Compound	Space group	measured	Theory	Formation energy [eV/atom]
SnTe$_2$ (tin ditelluride)	P$\bar{3}$m1	-	optB86b-vdW	-0.1
LiMgPdSn	F-43m	-	r2SCAN+rVV10	-0.6
NdAlTeO$_6$	P$\bar{3}$1c	-	DFT (r2SCAN)	-2.6
In$_2$Se$_5$	C2/m	-	rev-vdW-DF2	-0.3
AgCuIn$_2$Te$_2$S$_2$	C2	-	r2SCAN+rVV10	-0.4
CdCrIO6	P312	-	r2SCAN+U	-1.2
Sc$_3$Ni$_8$Au	R3m	-	DFT (r2SCAN)	-0.5
weberite-type La$_3$TaO$_7$	Cmcm	-	hybrid DFT (HSE06)	-3.5
SnCaN2	Pna21, no. 33	-	hybrid DFT (HSE06)	-0.4
Ti4Al2CO	P-3m1	-	DFT (r2SCAN)	-1.2
YMg$_4$Pd	Pmma	-	DFT (r2SCAN)	-0.3
BaPd$_3$Sb$_2$	C2/m	-	r2SCAN+rVV10	-0.7
La$_3$Zn$_3$Ga$_2$	Cmcm	-	DFT (r2SCAN)	-0.5
Zn$_2$OS	I$\bar{4}$2d	-	DFT (r2SCAN)	-1.2
Li2EuGeS4	I-42m	-	DFT (r2SCAN)	-1.4
NaScHfO$_4$	Pmc2$_1$	-	DFT (r2SCAN)	-3.4
Cs2Ti2O5	C2/m	-	DFT (r2SCAN)	-2.9
MgMnZr2O6	R3	-	DFT (r2SCAN)	-3.2
Dy$_3$CuO	Cmcm	-	DFT (r2SCAN)	-1.4
Na$_2$InAlTe$_4$	I$\bar{4}$2m	-	hybrid DFT (HSE06)	-0.8
Zr$_3$ZnC	Cmcm	-	DFT (r2SCAN)	-0.6
GeO2	I-42d	GeO2 (phase not stated): formation enthalpy -131.7 kcal/mol, or -1.904 eV/atom (298 K)	DFT (r2SCAN)	-1.7
HfZr$_2$N$_3$	P$\bar{3}$m1	-	DFT (r2SCAN)	-1.9
UO$_2$F$_2$ (uranyl fluoride)	R$\bar{3}$m	formation enthalpy -1653.5 kJ/mol (298.15 K)	HSE06+D3	-3.4
LaPd$_8$Cu$_4$	I4/mmm	-	DFT (r2SCAN)	-0.3
Ag$_2$CdSiS$_4$	Pc	-	DFT (r2SCAN)	-0.6
Ho$_3$Tl$_4$	R$\bar{3}$	-	DFT (r2SCAN)	-0.4
stannite CuZn$_2$InS$_4$	-	-	r2SCAN+rVV10	-0.8
Sr$_4$Nb$_3$O$_{10}$	I4/mmm	-	DFT (r2SCAN)	-3.1
Pb$_3$TiO$_5$	P4/nmm	-	r2SCAN+rVV10	-1.9
Ba2SmSbO6	Fm-3m	-	hybrid DFT (HSE06)	-2.7
PrMgGa$_3$	Cmcm	-	DFT (r2SCAN)	-0.6